{"compound": "trigonal sodium hexafluorohafnate(IV) (Na2HfF6)", "space_group": "P-31m, no. 162", "method": "PBEsol", "volumetric mass density [g/cc]": 4.46}
{"compound": "monoclinic yttrium orthoniobate", "observed": "density = 5.57 g/cm³ (β-fergusonite, calculated from cell)", "method": "r2SCAN+rVV10", "volumetric mass density [g/cc]": 5.58, "decomposition energy ΔE_d (compound minus competing phases) [meV per atom]": -118, "E_coh [eV atom⁻¹]": 7.27}
{"compound": "rhombohedral lithium azide (LiN3)", "space_group": "R-3m, no. 166", "observed": "LiN3 (monoclinic, C2/m): density = 1.83 g/cm³", "method": "r2SCAN", "volumetric mass density [g/cc]": 1.70, "decomposition energy ΔE_d (compound minus competing phases) [meV per atom]": 46, "E_coh [eV atom⁻¹]": 4.11, "N(E_F) [per eV per atom]": 0.29}
{"compound": "orthorhombic K2NaGaP2", "space_group": "Ibam, no. 72", "observed": "density = 2.521 g/cm³ (orthorhombic, X-ray density)", "method": "r2SCAN+rVV10", "volumetric mass density [g/cc]": 2.59, "decomposition energy ΔE_d (compound minus competing phases) [meV per atom]": -58, "E_coh [eV atom⁻¹]": 2.79}
{"compound": "rhombohedral AgZnF3", "space_group": "R-3c, no. 167", "method": "r2SCAN", "volumetric mass density [g/cc]": 6.15, "decomposition energy ΔE_d (compound minus competing phases) [meV per atom]": -5, "E_coh [eV atom⁻¹]": 3.42}
{"compound": "Li2HgIn", "space_group": "Fm-3m", "method": "r2SCAN", "volumetric mass density [g/cc]": 7.49, "decomposition energy ΔE_d (compound minus competing phases) [meV per atom]": 36, "E_coh [eV atom⁻¹]": 1.85, "N(E_F) [per eV per atom]": 0.29}
{"compound": "monoclinic antimony orthophosphate (SbPO4)", "space_group": "P2_1/m, no. 11", "observed": "density = 4.45 g/cm³ (X-ray density)", "method": "r2SCAN+rVV10", "volumetric mass density [g/cc]": 4.46, "E_coh [eV atom⁻¹]": 5.02}
{"compound": "Ni2H", "space_group": "R3m", "method": "r2SCAN", "volumetric mass density [g/cc]": 8.10, "decomposition energy ΔE_d (compound minus competing phases) [meV per atom]": 72, "E_coh [eV atom⁻¹]": 3.82, "N(E_F) [per eV per atom]": 0.81}
{"compound": "tetragonal PdCd3", "space_group": "I4/mmm, no. 139", "method": "r2SCAN", "volumetric mass density [g/cc]": 9.93, "decomposition energy ΔE_d (compound minus competing phases) [meV per atom]": 17, "E_coh [eV atom⁻¹]": 2.08, "N(E_F) [per eV per atom]": 0.27}
{"compound": "tetragonal barium titanium oxide (BaTiO3)", "space_group": "P4bm, no. 100", "observed": "BaTiO3 (P4mm): density = 6.017 g/cm³", "method": "r2SCAN", "volumetric mass density [g/cc]": 5.96, "E_coh [eV atom⁻¹]": 6.46}
{"compound": "Zr3Pd4Bi4", "space_group": "Amm2", "method": "r2SCAN+rVV10", "volumetric mass density [g/cc]": 9.66, "decomposition energy ΔE_d (compound minus competing phases) [meV per atom]": 4, "E_coh [eV atom⁻¹]": 4.76}
{"compound": "pyrite-type SiN2", "method": "r2SCAN", "volumetric mass density [g/cc]": 4.26, "decomposition energy ΔE_d (compound minus competing phases) [meV per atom]": 375, "E_coh [eV atom⁻¹]": 5.37}
{"compound": "triclinic MoTeO6", "space_group": "P1, no. 1", "system": "non-spin-polarized", "method": "r2SCAN", "volumetric mass density [g/cc]": 5.51, "E_coh [eV atom⁻¹]": 4.60}
{"compound": "orthorhombic V4AlGeC2", "space_group": "Pmma, no. 51", "method": "r2SCAN", "volumetric mass density [g/cc]": 5.79, "decomposition energy ΔE_d (compound minus competing phases) [meV per atom]": 5, "E_coh [eV atom⁻¹]": 5.73, "N(E_F) [per eV per atom]": 0.46}
{"compound": "triclinic Hg3PoBr4", "space_group": "P1, no. 1", "method": "r2SCAN+rVV10", "volumetric mass density [g/cc]": 6.94, "decomposition energy ΔE_d (compound minus competing phases) [meV per atom]": 44, "E_coh [eV atom⁻¹]": 1.76}
{"compound": "cubic Bi12PoO20", "space_group": "I23, no. 197", "method": "r2SCAN", "volumetric mass density [g/cc]": 9.16, "decomposition energy ΔE_d (compound minus competing phases) [meV per atom]": 23, "E_coh [eV atom⁻¹]": 3.86}
{"compound": "hexagonal Li2BeGe", "space_group": "P6_3/mmc, no. 194", "method": "r2SCAN", "volumetric mass density [g/cc]": 2.79, "decomposition energy ΔE_d (compound minus competing phases) [meV per atom]": -15, "E_coh [eV atom⁻¹]": 3.01, "N(E_F) [per eV per atom]": 0.08}
{"compound": "triclinic CuWO4", "space_group": "P-1", "observed": "density = 7.79 g/cm³ (distorted wolframite, single crystal, X-ray density, X-ray diffraction)", "method": "r2SCAN", "volumetric mass density [g/cc]": 7.74, "decomposition energy ΔE_d (compound minus competing phases) [meV per atom]": 2, "E_coh [eV atom⁻¹]": 5.65}
{"compound": "Hf2TlC", "space_group": "P63/mmc", "observed": "density = 13.65 g/cm³ (M2AX (211 MAX phase), theoretical density from lattice parameters)", "method": "r2SCAN", "volumetric mass density [g/cc]": 13.41, "decomposition energy ΔE_d (compound minus competing phases) [meV per atom]": -41, "E_coh [eV atom⁻¹]": 6.33, "N(E_F) [per eV per atom]": 0.23}
{"compound": "hexagonal Pb2SnCl6", "space_group": "P-62m, no. 189", "method": "r2SCAN+rVV10", "volumetric mass density [g/cc]": 5.59, "E_coh [eV atom⁻¹]": 3.30}
{"compound": "cubic double perovskite Sr2CdWO6", "space_group": "Fm-3m", "method": "r2SCAN", "volumetric mass density [g/cc]": 6.77, "decomposition energy ΔE_d (compound minus competing phases) [meV per atom]": 69, "E_coh [eV atom⁻¹]": 5.53}
{"compound": "hexagonal (BCl3)(BI3)", "space_group": "P-6, no. 174", "method": "r2SCAN+rVV10", "volumetric mass density [g/cc]": 3.09, "decomposition energy ΔE_d (compound minus competing phases) [meV per atom]": 21, "E_coh [eV atom⁻¹]": 3.21}
{"compound": "LaIrGe3", "space_group": "I4mm", "method": "r2SCAN", "volumetric mass density [g/cc]": 9.12, "decomposition energy ΔE_d (compound minus competing phases) [meV per atom]": -57, "E_coh [eV atom⁻¹]": 5.31, "N(E_F) [per eV per atom]": 0.28}
{"compound": "tetragonal ZrTi3As2", "space_group": "I4/mmm, no. 139", "method": "r2SCAN", "volumetric mass density [g/cc]": 6.32, "E_coh [eV atom⁻¹]": 5.24, "N(E_F) [per eV per atom]": 0.592}
{"compound": "K2NbSbO6", "space_group": "Fm-3m", "method": "r2SCAN", "volumetric mass density [g/cc]": 5.13, "decomposition energy ΔE_d (compound minus competing phases) [meV per atom]": 12, "E_coh [eV atom⁻¹]": 5.04}
{"compound": "trigonal AsSeI", "space_group": "P3m1, no. 156", "method": "r2SCAN", "volumetric mass density [g/cc]": 5.16, "decomposition energy ΔE_d (compound minus competing phases) [meV per atom]": 52, "E_coh [eV atom⁻¹]": 2.35}
{"compound": "tetragonal Li4Pt3AuH4", "space_group": "P4/mmm, no. 123", "method": "vdW-DF-cx", "volumetric mass density [g/cc]": 11.36, "N(E_F) [per eV per atom]": 0.194}
{"compound": "orthorhombic LiNi2FeO4", "space_group": "Cmmm, no. 65", "method": "r2SCAN+U", "volumetric mass density [g/cc]": 5.56, "decomposition energy ΔE_d (compound minus competing phases) [meV per atom]": 12}
{"compound": "hexagonal CaYGa2Si2", "space_group": "P-6m2, no. 187", "method": "r2SCAN", "volumetric mass density [g/cc]": 4.37, "decomposition energy ΔE_d (compound minus competing phases) [meV per atom]": 34, "E_coh [eV atom⁻¹]": 4.14, "N(E_F) [per eV per atom]": 0.28}
{"compound": "tetragonal AgLuS2", "space_group": "I4_1md, no. 109", "method": "r2SCAN+rVV10", "volumetric mass density [g/cc]": 6.97, "decomposition energy ΔE_d (compound minus competing phases) [meV per atom]": 17, "E_coh [eV atom⁻¹]": 4.98}
{"compound": "CaPO3F", "space_group": "P21/m", "method": "r2SCAN", "volumetric mass density [g/cc]": 2.91, "decomposition energy ΔE_d (compound minus competing phases) [meV per atom]": 47, "E_coh [eV atom⁻¹]": 5.53}
{"compound": "tetragonal W2ReAlSi5", "space_group": "I4mm, no. 107", "method": "r2SCAN", "volumetric mass density [g/cc]": 9.90, "decomposition energy ΔE_d (compound minus competing phases) [meV per atom]": 14, "E_coh [eV atom⁻¹]": 5.97, "N(E_F) [per eV per atom]": 0.06}